We ran DFT (r2SCAN) on Ca1 Lu2 Ru1 [P4/mmm] and found that its ΔEf is -0.30 eV atom⁻¹.
When As1 Bi1 P1 Sb1 Y4 [P2/m] is calculated with DFT (r2SCAN), the ΔEf is -1.54 eV atom⁻¹.